Computed values

compound, system, theory, remark, initial-state Ga 1s binding energy relative to the average for gallium in the defect-free film [eV], initial-state Ga 1s core-level binding energy shift relative to the same atom in the defect-free structure [eV]
reduced-density amorphous InGaZnO₄ (ρ = 4.75 g cm⁻³), "Ga atom (bonded to 4 O; 3.15 Å from the defect) at interstitial H (charge +1; as a hydroxyl; nearest metals Ga at 2.4 Å, Zn at 2.6 Å, Ga at 3.2 Å, In at 3.2 Å and Ga at 3.4 Å)", r²SCAN, "not checked against measurements; a learned potential made the glass; includes a lasting rearrangement of the glass; without the cell's charged background, about 0.2 eV higher per unit of positive charge; with the core hole its sign may differ", -0.42, 0.11